RbNaY2F8 (space group Pmmm) by r2SCAN shifted to the HSE06 gap => onset of direct absorption at 1 per μm 9.14 eV, theoretical onset above band gap 0.53 eV, onset of direct absorption at 10 per μm 9.79 eV, direct absorption at 589 nm 0.00 per μm, efficiency of an ideal solar cell 0.5 μm thick by direct absorption 0.0 %
CrFe4 (space group Fmmm) by r²SCAN => magnetisation 1.89 T, spin polarisation at Fermi level 8 %